Calculations on a substitutional Os impurity in C in Fd-3m (charge -1, spin 1/2, about C3v symmetry, nucleus: C with 4 C at 1.54 to 1.56 Å, 3.08 Å from the atom with the most spin, mean of 3 alike) with DD-PBE0 on HSE06 geometries yield a carbon-13 contact hyperfine coupling of 13.8 MHz, an anisotropic ¹³C HFC A<sub>aniso</sub> (A∥ = A<sub>iso</sub> + 2A_aniso) of 0.53 MHz and an atomic spin population (Voronoi partitioning) of 0.006 electrons.
With detailed balance with unit sticking on optB88-vdW//rev-vdW-DF2, we obtain for HF on Co/Si-terminated CoSi<sub>2</sub>(110) (remark: the same calculation in rev-vdW-DF2 missed its lab check on binding energies) a desorption rate constant at 200 °C, log10(k/s⁻¹) of 11.6, a desorption rate constant at 300 °C, log10(k/s⁻¹) of 11.9 and a desorption rate constant at 400 °C, log10(k/s⁻¹) of 12.1.
Calculations on a single Sb atom adsorbed on Rh(110) with DFT (PBEsol) yield a distance to the closest Rh atom at the energetically most favorable site of 2.65 Å, a height h at the preferred adsorption site, above the top atom of the clean surface of 1.39 Å, a net Bader charge at the lowest-energy adsorption site of 0.36 e and an adatom spin moment magnitude (Hirshfeld) at the preferred adsorption site of 0.00 μB.
With a mean-field microkinetic model on optB88-vdW//rev-vdW-DF2 (worse than guessing on published processes), we obtain for MoCl<sub>5</sub>-then-NH<sub>3</sub> thermal ALD of Mo<sub>2</sub>N on Mo/N-terminated β-Mo<sub>2</sub>N (001) (doses: 10 Pa for 2 s then 100 Pa for 10 s, with 5 s purges) (remark: this model missed its lab check; the model lacks some of a nitride's states, so a lack of growth may be false; saturation is unsure, as dense layers rebuild the surface; no growth of Mo2N; that may be false, as this functional puts deposition too far uphill) a net Mo gain per ALD cycle at a substrate temperature of 300 °C of 0.00 atoms/nm², a net N gain per ALD cycle at a substrate temperature of 300 °C of 0.00 atoms/nm², a net Mo gain per ALD cycle at a substrate temperature of 400 °C of 0.00 atoms/nm² and a net N gain per ALD cycle at a substrate temperature of 400 °C of 0.00 atoms/nm².
With HSE06 on r2SCAN geometries, we obtain for a Ga atom (bonded to 4 O; 3.89 Å from the defect) at interstitial H (charge -1; as H on metal; nearest metals In at 1.8 Å, In at 2.1 Å, In at 3.1 Å, Ga at 3.3 Å and Ga at 3.3 Å) in amorphous In-Ga oxide (In:Ga = 1:1) (remark: such values missed their lab check; a learned potential made the glass; usually not the lowest form at this charge; includes a lasting rearrangement of the glass; the sign means little, as η is near 1) a NQCC C_Q for Ga-71 of 16.9 MHz.
Calculations on an Al atom (in AlClHO; bonded to O and Cl, and to 2 O of the surface) of the adsorbed product of the step O-AlMeCl* + H2O → O-AlCl(OH)* + CH4 (earlier: AlMe2Cl monomer binds at O-H and loses Me as CH4) on hydroxylated (-111) surface of monoclinic HfO<sub>2</sub> with 2.3 terminal and 2.3 bridging OH groups per nm² (coverage 0.76 per nm²) with HSE06 ΔSCF on r2SCAN+rVV10 geometries (remark: not checked against measurements; the product may have lower forms) yield a ΔBE(Al 2p3/2) vs. Al bonded to 2 C and Cl in AlMe2Cl(g) of -0.86 eV.
With PBE0-D3(BJ)//ωB97X-D3(BJ), we obtain for the reactant complex (RC) of the oxidative addition Ru(CO)<sub>4</sub>(g) + HBr(g) → RuHBr(CO)<sub>4</sub>(g) (singlet) (remark: not checked against measurements) a ΔH_298 with respect to the isolated reactants of -32.9 kJ mol⁻¹.
Calculations on a Zn atom (bonded to 3 O; to 4 O without the defect; 2.59 Å from the defect) at an O vacancy holding one H (charge +1; as H on metal; the missing O was bonded to 1 Ga and 3 Zn; nearest metals Ga at 1.7 Å, Zn at 2.2 Å, Zn at 2.3 Å, Zn at 2.6 Å and Zn at 3.4 Å) in Ga-Zn-O in the amorphous phase (Ga:Zn at. ratio 1:2) with DFT (r2SCAN) (remark: such values missed their lab check; a learned potential made the glass) yield a C_Q(⁶⁷Zn) of 49.2 MHz and an asymmetry parameter of the nuclear quadrupole interaction of 0.68.
With rev-vdW-DF2, we obtain for Ru in place of one Si atom in the top plane of the Ni/Si-terminated NiSi(010) surface (axes b < a < c, Ru relaxes off the site) (remark: this method missed its lab check on pure metals; a host atom moved far off its site) a ΔE<sub>sub</sub> (Ru from Ru(s), Si to Si(s)) of 1.95 eV and an energy of segregation from the corresponding site 5.0 Å deep to this site (negative if favorable) of -0.81 eV.
With r2SCAN on HSE06 geometries, we obtain for a Be–Zr defect pair (Be<sub>Al</sub>–Zr<sub>Al</sub>) in wurtzite AlN (charge +1, spin 1/2, about C1 symmetry, nucleus: Al with 4 N at 1.87 to 1.90 Å, 1.89 Å from the atom with the most spin, the higher in isotropic coupling's size of 2 such) a quadrupole coupling constant C<sub>Q</sub>(²⁷Al) of 4.60 MHz and an atomic spin population (Voronoi partitioning) of -0.004 electrons.
Calculations on Zn at the Ti position in tetragonal SrTiO<sub>3</sub> in I4/mcm (charge -1, spin 1/2, about C1 symmetry, nucleus: Sr with 12 O at 2.51 to 2.97 Å, 2.51 Å from the atom with the most spin) with DD-PBE0 on HSE06 geometries (remark: this charge is never the stable one; some of the distortion may be the host's own) yield a nuclear quadrupole coupling constant of ⁸⁷Sr of -22.0 MHz and an atomic spin population (Voronoi partitioning) of -0.004 electrons.
Calculations on an In atom (bonded to 5 O; 3.52 Å from the defect) at an O vacancy holding one H (charge +1; as H on metal; the missing O was bonded to 4 In; nearest metals In at 2.3 Å, In at 2.4 Å, In at 2.5 Å, In at 2.6 Å and In at 3.5 Å) in amorphous In2O3 with HSE06 on r2SCAN geometries (remark: such values missed their lab check, which had only other elements; a learned potential made the glass) yield a ¹¹⁵In nuclear quadrupole coupling constant (C_Q) of 259 MHz.
Calculations on an added P atom in cobalt silicide (CoSi) in P2<sub>1</sub>3 (having taken the site of one Si, which it pushed off) with r2SCAN + defect scattering theory (remark: not checked against measurements; only the initial slope, as a whole at.% may add far less; may not be converged with the cell's size; less reliable, as a host atom has left its site) yield a Δρ<sub>0</sub>/c in the dilute limit of 3040 μΩ cm per at.%.
Calculations on Be at the In position in ordered In<sub>0.25</sub>Al<sub>0.75</sub>As in P-43m (an ordered alloy, with the pure elements as reservoirs) with hybrid DFT (HSE06) (remark: not checked against measurements) yield a formation energy (E<sub>F</sub> = E<sub>g</sub>/2) of 0.23 eV, a most stable charge state with the Fermi level at midgap of -1 e and a formation energy at the VBM for charge state -1 of 1.31 eV.
Calculations on gaseous Se(NMe2)2 (name: bis(dimethylamido)selenium) with G0W0@ωB97X-D3(BJ)//ωB97X-D3(BJ) yield a vertical ionization energy from occupied level 1 (counted from the HOMO, degenerate levels as one) of 8.3 eV, a vertical ionization energy from occupied level 2 (counted from the HOMO, degenerate levels as one) of 8.5 eV, a vertical ionization energy from occupied level 3 (counted from the HOMO, degenerate levels as one) of 9.5 eV, a vertical ionization energy from occupied level 4 (counted from the HOMO, degenerate levels as one) of 11.5 eV, a vertical ionization energy from occupied level 5 (counted from the HOMO, degenerate levels as one) of 13.2 eV and a vertical ionization energy from occupied level 6 (counted from the HOMO, degenerate levels as one) of 13.7 eV.
Calculations on F on O's site next to Zr on Y's site in cubic Y2O3 in Ia-3 (in its lowest form at each charge) with DFT (r2SCAN) (remark: not checked against measurements) yield a relaxation volume in charge state 0 of 0.6 Å3, a biaxial strain coefficient of the defect formation energy ((001) plane, tensile positive), lowest value over all orientations, charge state 0 of -29 meV/%, a maximum dE_f/dε over defect orientations for biaxial tensile strain in the (001) plane, charge state 0 of 12 meV/%, a dE_f/dε for uniaxial stress ∥ [110] (ε > 0 in tension, q = 0, min. over orientations) of -30 meV/% and a strain sensitivity of the defect formation energy under [110] uniaxial tensile stress, signed maximum over orientations (q = 0) of 39 meV/%.